CaPb (space group P4/mmm) | PBE (remark: doubtful: the cell and its end members may not have kept one structure) | energy of mixing from Ca and Pb in the Fm-3m structure: -534.0 meV/atom